{"compound": "Ta₆Mo₂W₃Co", "space_group": "Immm", "method": "PET-OMat-S (machine-learned potential)", "transverse speed of sound in a polycrystal [km/s]": 2.272, "elastic Debye temperature [K]": 297.7}
{"compound": "Ti₃Ru₂Pt(101) surface", "space_group": "P4/mmm", "system": "11.7 Å film", "method": "DFT (LDA)", "work function [eV]": 3.4}
{"compound": "MnPd₃Al₄(110) surface", "space_group": "P4/mmm", "system": "6.3 Å film", "method": "DFT-HSE06", "remark": "doubtful", "work function [eV]": 4.8}
{"compound": "AgVF₆(100) surface", "space_group": "C2/m", "system": "3.9 Å film", "method": "HSEsol+SOC", "ionization potential [eV]": 8.5}
{"compound": "MgAgAs-type TiPtGe", "system": "point defect Re_Ge, 1 in 8", "method": "DFT-HSE06", "calculated widest gap near the Fermi level [eV]": 0.431, "calculated gap between filled and empty levels [eV]": 0.000, "net spin moment of the cell [μB]": 1, "largest spin moment on one atom [μB]": 0.663}
{"compound": "HfZrCTe", "space_group": "P6₃mc", "method": "DFT-PBEsol", "density of states within about 0.4 eV of the Fermi level [states/eV per atom]": 0.254}
{"compound": "MoRu₆Co₃", "space_group": "P3m1", "system": "point defect Ir_Co (next to 9 Co and 3 Mo), 11.1% Ir", "method": "DFT-PBEsol", "density of states within about 0.4 eV of the Fermi level [states/eV per atom]": 0.999, "spin polarisation near the Fermi level [%]": -6.30, "net spin moment of the cell [μB]": 9.804, "largest spin moment on one atom [μB]": 1.417}
{"compound": "Ba₄La₃YTe₈", "space_group": "R3̄m", "system": "point defect Va_Te× (next to 3 Ba and 3 La), 32-atom cell, from the pure elements", "method": "PET-MAD-S 1.6 (machine-learned potential)", "defect formation energy [eV]": 4.2}
{"compound": "Mn₃Fe₄Co₂Ni(110) surface", "space_group": "Pmmm", "system": "8.0 Å film", "method": "DFT-r2SCAN", "net moment [μB per atom]": 2.6}
{"compound": "NbRhCoGa", "space_group": "I-4m2", "system": "neutral Co-on-Nb antisite, 32-atom cell", "method": "DFT-r2SCAN", "mean outward shift of the defect site's first shell of neighbours [Å]": -0.067, "largest shift of a host atom [Å]": 0.129}
{"compound": "Ca₂ZnNAs(010) surface", "space_group": "P2₁/m", "system": "3.8 Å film", "method": "WC", "ionization potential [eV]": 2.3}
{"compound": "MgBeSe2", "space_group": "Cm", "system": "As substituting for Se (next to 1 Be), 1 in 24", "method": "DFT-r2SCAN", "substitution energy [eV]": 2.7}